Task: estimate the HSE06, as a correction to r2SCAN+rVV10 result for the (0001) face of alpha-bismuth(III) selenide.
Answer: ionisation energy by HSE06 at the most stable face 5.88 eV and electron affinity by HSE06 5.06 eV

Task: estimate the HSE06, as a correction to r2SCAN+rVV10 result for the (001) face of S4 Sn1 Zn2 in I-4, No. 82.
Answer: ionisation energy by HSE06 at the most stable face 6.52 eV and electron affinity by HSE06 3.91 eV

Task: estimate the HSE06, as a correction to r2SCAN+rVV10 result for the (110) face of Ga2 Se2 Te1 in I4₁md, No. 109.
Answer: ionisation energy by HSE06 at the most stable face 5.77 eV and electron affinity by HSE06 3.35 eV

Task: estimate the HSE06, as a correction to r2SCAN+rVV10 result for the (001) face of As3 Cd2 P1 Sn2 in C2, No. 5 (remark: about 0.4 eV more on a face of like energy).
Answer: ionisation energy by HSE06 at the most stable face 4.83 eV and electron affinity by HSE06 4.16 eV

Task: estimate the HSE06, as a correction to r2SCAN+rVV10 result for the (001) face of Pt1 Sb1 Si1 in Pbca, No. 61.
Answer: ionisation energy by HSE06 at the most stable face 5.13 eV and electron affinity by HSE06 4.74 eV

Task: estimate the HSE06, as a correction to r2SCAN+rVV10 result for the (0001) face of O9 Te4 in R-3, No. 148.
Answer: ionisation energy by HSE06 at the most stable face 7.37 eV and electron affinity by HSE06 3.65 eV

Q: What does HSE06, as a correction to r2SCAN+rVV10 give for the (001) face of Au2 Hg1 Se2 Sn1 Te2 in C2, No. 5?
A: The ionisation energy by HSE06 at the most stable face is 5.62 eV and the electron affinity by HSE06 is 4.07 eV.

Q: What does HSE06, as a correction to r2SCAN+rVV10 give for the (110) face of Cu2 Ge1 Hg1 S3 Te1 in Cm, No. 8 (remark: from the mean of two faces 0.7 eV apart; about 0.4 eV more on a face of like energy; a learned potential puts a cut that couldn't be used 0.08 J/m² lower)?
A: The ionisation energy by HSE06 at the most stable face is 5.24 eV and the electron affinity by HSE06 is 4.36 eV.

Q: What does HSE06, as a correction to r2SCAN+rVV10 give for the (110) face of K2 Se4 Sn1 Sr1 in I-42m, No. 121 (remark: about 2.3 eV more on a face of like energy)?
A: The ionisation energy by HSE06 at the most stable face is 4.30 eV and the electron affinity by HSE06 is 1.43 eV.

Task: estimate the HSE06, as a correction to r2SCAN+rVV10 result for the (110) face of Ag1 Cu1 Ga1 In1 Te4 in I-4, No. 82.
Answer: ionisation energy by HSE06 at the most stable face 5.25 eV and electron affinity by HSE06 3.99 eV

Q: What does HSE06, as a correction to r2SCAN+rVV10 give for the (010) face of wurtz-kesterite Li₂ZnSnS₄?
A: The ionisation energy by HSE06 at the most stable face is 6.93 eV and the electron affinity by HSE06 is 3.54 eV.

Q: What does HSE06, as a correction to r2SCAN+rVV10 give for the (011) face of I4 Pd4 Te3 in P-1, No. 2?
A: The ionisation energy by HSE06 at the most stable face is 5.91 eV and the electron affinity by HSE06 is 4.81 eV.